Boltzmann equation in r2SCAN+U gives Cu4O3 in I41/amd (remark: without scattering by spins) a ratio of the best direction's lattice thermal conductivity to the worst's at 300 K by the Boltzmann equation in r2SCAN+U of 1.36, a lattice thermal conductivity in its worst direction at 300 K by the Boltzmann equation in r2SCAN+U of 12.51 W/(m K) and a mean lattice thermal conductivity in r2SCAN+U at 300 K of 15.5 W/(m K).
DFT (r2SCAN) predicts that Ge3P4 in I-42m has a calculated least direct gap of 0.70 eV.
r2SCAN+rVV10 predicts that Cd2ZnO3 in Imm2 has a bulk modulus of 123 GPa.
r2SCANh predicts that CsMnGaF7 in C2 has a magnetic moment of 0.40 μB/atom.
hybrid DFT (HSE06) gives famatinite InGa3As4 a lattice thermal conductivity along a at 300 K by the Boltzmann equation in HSE06 of 23.49 W/(m K), a lattice thermal conductivity along b at 300 K by the Boltzmann equation in HSE06 of 23.49 W/(m K), a lattice thermal conductivity along c at 300 K by the Boltzmann equation in HSE06 of 21.97 W/(m K), a free path beyond which half of the heat is carried at 300 K by the Boltzmann equation in HSE06 of 265.6 nm, a mean lattice thermal conductivity with one isotope of each element at 300 K by the Boltzmann equation in HSE06 of 23.18 W/(m K) and a share of the heat-carrying phonons' scattering that is by four-phonon collisions at 300 K by the Boltzmann equation in HSE06 of 9.0 %.
r2SCAN+rVV10 predicts that Bi2SeS2 in R-3m has a lattice thermal conductivity in r2SCAN with dispersion forces at 300 K in the best direction of 3.1 W/(m K).
r2SCAN+U gives inverse trirutile Cr2MoO6 a lowest optical vibration of 105 cm⁻¹.
r2SCAN+rVV10 predicts that MgGa2SiAs4 in I-4 has a magnetic moment of 0.00 μB/atom.
DFT (r2SCAN) gives Sc2GaSi in P21/m a density of 4.10 g/cm³, an energy above competing phases of -12 meV/atom, a cohesive energy of 4.68 eV/atom and a states at Fermi level of 0.61 per eV per atom.
DFT (r2SCAN) predicts that Ba2Sn3O8 in C2/m has a bulk modulus of 106 GPa.
DFT (r2SCAN) gives delafossite CuAlO2 in R-3m (temperature: 300) a lattice thermal conductivity in its best direction at 300 K by the Boltzmann equation in r2SCAN of 72.66 W/(m K), a mean lattice thermal conductivity with one isotope of each element at 300 K by the Boltzmann equation in r2SCAN of 62.67 W/(m K), a share of the heat-carrying phonons' scattering that is by four-phonon collisions at 300 K by the Boltzmann equation in r2SCAN of 10.1 %, a free path beyond which half of the heat is carried at 300 K by the Boltzmann equation in r2SCAN of 80.9 nm and a lattice thermal conductivity along c at 300 K by the Boltzmann equation in r2SCAN of 72.66 W/(m K). As measured, it has a thermal conductivity of 3.5 W/(m K) (delafossite, 298 K, bulk material).
DFT (r2SCAN) predicts that Sr3LaTi4N8 in P4mm has a formation energy of -1.61 eV/atom.
DFT (r2SCAN) gives Li2CaNb4O8 in P2/m a bulk modulus of 165 GPa.
hybrid DFT (HSE06) predicts that MoO3 in P63/m (temperature: 300) has a lattice thermal conductivity in its best direction at 300 K by the Boltzmann equation in HSE06 of 8.13 W/(m K), a mean lattice thermal conductivity with one isotope of each element at 300 K by the Boltzmann equation in HSE06 of 3.78 W/(m K), a share of the heat-carrying phonons' scattering that is by four-phonon collisions at 300 K by the Boltzmann equation in HSE06 of 16.0 %, a free path beyond which half of the heat is carried at 300 K by the Boltzmann equation in HSE06 of 19.6 nm, a lattice thermal conductivity along a at 300 K by the Boltzmann equation in HSE06 of 1.53 W/(m K) and a lattice thermal conductivity along b at 300 K by the Boltzmann equation in HSE06 of 1.53 W/(m K).
DFT (r2SCAN) predicts that BaCa4Ge2N6 (11-2) in C2/m has a surface energy of 0.85 J/m2.
DFT (r2SCAN) gives HfZr5N6 in C2/m a magnetic moment of 0.00 μB/atom.
DFT (r2SCAN) predicts that La3AlO in Pm-3m (spin-orbit: if heavy) has a phonon-limited resistivity at 300 K along the best direction in r2SCAN, with any correction for spin-orbit coupling of 23.59 μΩ cm, a ratio of the highest to the lowest resistivity by direction in r2SCAN, with any correction for spin-orbit coupling of 1.00, a phonon-limited resistivity at 77 K by Ziman's formula in r2SCAN, with any correction for spin-orbit coupling of 4.28 μΩ cm, a rise of the phonon-limited resistivity with temperature at 300 K in r2SCAN, with any correction for spin-orbit coupling of 0.358 % per K, a Drude lifetime of the electrons at 300 K in r2SCAN, with any correction for spin-orbit coupling of 14.0 fs and a plasma energy in r2SCAN, with any correction for spin-orbit coupling of 3.85 eV.
DFT (r2SCAN) gives Ac2O3 in P-3m1 a bulk modulus of 108 GPa.
r2SCAN+rVV10 predicts that La3YIn4Bi4Sb4 in Pm has a magnetic moment of 0.00 μB/atom.
Boltzmann equation in the hybrid HSE06 predicts that ZnMnSe2 in I-42d (temperature: 300) has a mean width of the phonons, as a share of their frequency, at 300 K by the Boltzmann equation in HSE06 of 1.10 % and a share of the lattice thermal conductivity that is tunnelling between modes at 300 K by the Boltzmann equation in HSE06 of 2.07 %.
hybrid DFT (HSE06) predicts that CaLaNb2O3N3 in Pmc21 has a formation energy of -2.18 eV/atom.
r2SCAN+rVV10 predicts that KBeAlAs2 (001) in I-4m2 (remark: may be polar) has a surface energy of 0.98 J/m2.
hybrid DFT (HSE06) predicts that Ge7As7P24 in P-1 has a calculated band gap of 0.66 eV.
DFT (r2SCAN) gives Zr2TaB6 (11-26) in P6/mmm a surface energy of 2.63 J/m2.
DFT (r2SCAN) predicts that NdCrBeB3 in Cmmm has a formation energy of -0.36 eV/atom.
DFT (r2SCAN) gives Sr3LaFe2Mo2O12 in P-4 a density of 6.05 g/cm³, an energy above competing phases of 21 meV/atom, a cohesive energy of 5.85 eV/atom and a states at Fermi level of 0.15 per eV per atom.
hybrid DFT (HSE06) gives zircon ThGeO4 a formation energy of -2.90 eV/atom.
hybrid DFT (HSE06) gives B2OS2 in P-3m1 a formation energy of -1.10 eV/atom.
r2SCAN+U gives Nd4NiMn3O12 in P-1 a shear modulus of 77 GPa and a Young's modulus of 202 GPa.
DFT (r2SCAN) predicts that HfZrN2 in P63/mmc (no spin) has a formation energy of -1.97 eV/atom.
DFT (r2SCAN) predicts that LiTb2Ni6Al7Si2 in Cmmm (remark: 4f moments left out) has a magnetic moment of 0.00 μB/atom.
r2SCAN+rVV10 predicts that SeS in P4/nmm has a magnetic moment of 0.00 μB/atom.